baddeleyite-type HfO2, lithium in an interstitial position neighboring an indium dopant on a hafnium site, charge +1, spin 1/2, about C1 symmetry, nucleus: O with 3 Hf at 2.13 to 2.16 Å and 1 O at 2.33 Å, with the most spin
functional: DFT-HSE06
net p spin on the atom (in its PAW sphere): 0.410 electrons

sapphire (Al2O3), platinum dopant on an aluminum site, charge 0, spin 1/2, about C1 symmetry, nucleus: O with 3 Al at 1.87 to 2.04 Å and 1 Pt at 2.03 Å, 2.03 Å from the atom with the most spin
functional: DFT-HSE06
net p spin on the atom (in its PAW sphere): 0.013 electrons

monoclinic Ga2O3, titanium dopant on a gallium site neighboring a carbon dopant on an oxygen site, charge 0, spin 1/2, on the Ga site with 6 O at a mean 2.00 Å and the O site with 3 Ga at a mean 1.87 Å, about Cs symmetry, nucleus: O with 3 Ga at 1.84 to 1.95 Å, 2.68 Å from the atom with the most spin
functional: DFT-HSE06
remark: this charge is never the stable one
net p spin on the atom (in its PAW sphere): 0.035 electrons

HfZrO4 (space group Pc), strontium dopant on a hafnium site, polar orthorhombic phase, Hf and Zr in alternate (001) planes, charge -1, spin 1/2, about C1 symmetry, nucleus: O with 1 O at 2.08 Å, 2 Zr at 2.19 to 2.35 Å and 2 Hf at 2.20 to 2.25 Å, 2.08 Å from the atom with the most spin
functional: DFT-HSE06
remark: this charge is never the stable one
net p spin on the atom (in its PAW sphere): 0.307 electrons

monoclinic ZrO2, iridium dopant on a zirconium site, charge 0, spin 1/2, about C1 symmetry, nucleus: O with 1 Ir at 2.07 Å and 3 Zr at 2.19 to 2.32 Å, 2.07 Å from the atom with the most spin
functional: DFT-HSE06
net p spin on the atom (in its PAW sphere): 0.032 electrons

AlN, aluminum vacancy neighboring a hafnium dopant on an aluminum site, charge -1, spin 1/2, about C1 symmetry, nucleus: N with 3 Al at 1.87 to 1.89 Å, with the most spin
functional: DFT-HSE06
net p spin on the atom (in its PAW sphere): 0.523 electrons